DFT results

1. lanthanum ruthenium phosphide (LaRu2P2) (I4/mmm): DFT-r2SCAN charge-current spin polarization P_j (majority spin positive) 0.0 %
2. hexagonal ZrRuAs: r2SCAN+rVV10 charge-current spin polarization P_j (majority spin positive) 0.0 %, root-mean-square Fermi speed ⟨v_F²⟩^(1/2) 2.33 10⁵ m/s, minimum plasma frequency over all directions 1.78 eV, electron mean free path–resistivity product λρ_0 16.5 10⁻¹⁶ Ω m², product of bulk resistivity and mean free path along the most favourable axis 7.9 10⁻¹⁶ Ω m², ρ_0λ along the worst transport axis 36.8 10⁻¹⁶ Ω m²
3. potassium molybdenum oxide (KMo3O9) (C2/m): r2SCAN+rVV10 charge-current spin polarization P_j (majority spin positive) 0.0 %, root-mean-square Fermi speed ⟨v_F²⟩^(1/2) 3.80 10⁵ m/s, minimum plasma frequency over all directions 0.05 eV, electron mean free path–resistivity product λρ_0 73.7 10⁻¹⁶ Ω m², product of bulk resistivity and mean free path along the most favourable axis 25.9 10⁻¹⁶ Ω m², maximum Drude plasma frequency 2.69 eV
4. K2Rh3S6 (P-31m): DFT-r2SCAN charge-current spin polarization P_j (majority spin positive) 0.0 %, minimum plasma frequency over all directions 1.24 eV, maximum plasma frequency over all directions 1.71 eV, electron mean free path–resistivity product λρ_0 35.0 10⁻¹⁶ Ω m², product of bulk resistivity and mean free path along the most favourable axis 30.7 10⁻¹⁶ Ω m², ρ_0λ along the worst transport axis 48.8 10⁻¹⁶ Ω m²
5. Ti2CSb2 (I4/mmm): r2SCAN+rVV10 charge-current spin polarization P_j (majority spin positive) 0.0 %, root-mean-square Fermi speed ⟨v_F²⟩^(1/2) 4.64 10⁵ m/s, minimum plasma frequency over all directions 1.74 eV, electron mean free path–resistivity product λρ_0 24.5 10⁻¹⁶ Ω m², product of bulk resistivity and mean free path along the most favourable axis 19.0 10⁻¹⁶ Ω m², ρ_0λ along the worst transport axis 57.3 10⁻¹⁶ Ω m²
6. Lu-Pb-Bi compound LuPbBi (P4/nmm): r2SCAN+rVV10 charge-current spin polarization P_j (majority spin positive) 0.0 %, root-mean-square Fermi speed ⟨v_F²⟩^(1/2) 7.86 10⁵ m/s, minimum plasma frequency over all directions 3.86 eV, electron mean free path–resistivity product λρ_0 17.0 10⁻¹⁶ Ω m², product of bulk resistivity and mean free path along the most favourable axis 14.8 10⁻¹⁶ Ω m², ρ_0λ along the worst transport axis 24.4 10⁻¹⁶ Ω m²
7. Sr-Au-Bi compound SrAu2Bi2 (P2_1/m): DFT-PBE charge-current spin polarization P_j (majority spin positive) 0.0 %, intermediate plasma frequency ω_p normalized to the smallest ω_p 2.2
8. cesium ruthenium platinum phosphide (CsRuPt3P2) (Amm2): DFT-r2SCAN charge-current spin polarization P_j (majority spin positive) 0.0 %, minimum plasma frequency over all directions 0.57 eV, maximum plasma frequency over all directions 2.79 eV, electron mean free path–resistivity product λρ_0 33.6 10⁻¹⁶ Ω m², product of bulk resistivity and mean free path along the most favourable axis 22.8 10⁻¹⁶ Ω m², ρ_0λ along the worst transport axis 255.4 10⁻¹⁶ Ω m²
9. D022 VAl3: DFT-r2SCAN charge-current spin polarization P_j (majority spin positive) 0.0 %, minimum plasma frequency over all directions 1.09 eV, maximum plasma frequency over all directions 1.29 eV, electron mean free path–resistivity product λρ_0 89.4 10⁻¹⁶ Ω m², product of bulk resistivity and mean free path along the most favourable axis 66.8 10⁻¹⁶ Ω m², ρ_0λ along the worst transport axis 107.6 10⁻¹⁶ Ω m²
10. yttrium palladium silicide (Y3Pd2Si3) (Cmcm): DFT-r2SCAN charge-current spin polarization P_j (majority spin positive) 0.0 %, minimum plasma frequency over all directions 1.57 eV, maximum plasma frequency over all directions 3.04 eV, electron mean free path–resistivity product λρ_0 32.6 10⁻¹⁶ Ω m², product of bulk resistivity and mean free path along the most favourable axis 25.1 10⁻¹⁶ Ω m², ρ_0λ along the worst transport axis 77.2 10⁻¹⁶ Ω m²
11. Zr-Fe compound Zr3Fe (C2/m): DFT-r2SCAN charge-current spin polarization P_j (majority spin positive) 0.0 %, minimum plasma frequency over all directions 1.49 eV, maximum plasma frequency over all directions 3.43 eV, electron mean free path–resistivity product λρ_0 20.7 10⁻¹⁶ Ω m², product of bulk resistivity and mean free path along the most favourable axis 10.8 10⁻¹⁶ Ω m², ρ_0λ along the worst transport axis 42.6 10⁻¹⁶ Ω m²
12. cesium rhodium arsenide (CsRh2As2) (I4/mmm): DFT-r2SCAN charge-current spin polarization P_j (majority spin positive) 0.0 %
13. Ta5Mo2B4C4 (Immm): DFT-PBEsol charge-current spin polarization P_j (majority spin positive) 0.0 %, largest minus smallest principal plasma frequency 2.74 eV
14. TaNiP2 (Pnma): DFT-r2SCAN charge-current spin polarization P_j (majority spin positive) 0.0 %, minimum plasma frequency over all directions 2.89 eV, maximum plasma frequency over all directions 3.13 eV, electron mean free path–resistivity product λρ_0 19.8 10⁻¹⁶ Ω m², product of bulk resistivity and mean free path along the most favourable axis 17.6 10⁻¹⁶ Ω m², ρ_0λ along the worst transport axis 21.2 10⁻¹⁶ Ω m²
15. lutetium rhenium telluride (Lu4ReTe2) (I4/mcm): r2SCAN+rVV10 charge-current spin polarization P_j (majority spin positive) 0.0 %, root-mean-square Fermi speed ⟨v_F²⟩^(1/2) 3.75 10⁵ m/s, minimum plasma frequency over all directions 0.88 eV, electron mean free path–resistivity product λρ_0 33.7 10⁻¹⁶ Ω m², product of bulk resistivity and mean free path along the most favourable axis 12.6 10⁻¹⁶ Ω m², ρ_0λ along the worst transport axis 203.6 10⁻¹⁶ Ω m²
16. Ti8In4BN3 (P-3m1): r2SCAN+rVV10 charge-current spin polarization P_j (majority spin positive) 0.0 %, root-mean-square Fermi speed ⟨v_F²⟩^(1/2) 2.70 10⁵ m/s, minimum plasma frequency over all directions 2.10 eV, electron mean free path–resistivity product λρ_0 20.2 10⁻¹⁶ Ω m², product of bulk resistivity and mean free path along the most favourable axis 16.0 10⁻¹⁶ Ω m², ρ_0λ along the worst transport axis 42.1 10⁻¹⁶ Ω m²